Computed values

1. antipolar orthorhombic Pbca HfO2 with a titanium cation fraction of 12.5%, clamped to the polar phase's (111) plane at 0% biaxial strain, in its own lowest orientation, one quasi-random Hf28Ti4O64 cell: r2SCAN+rVV10 effective coordination number of Ti 6.5, mean interatomic distance from Ti to its bonded neighbors 2.044 Å, effective coordination number of Hf 6.9, mean interatomic distance from Hf to its bonded neighbors 2.131 Å, effective coordination number of O 3.4, mean interatomic distance from O to its bonded neighbors 2.116 Å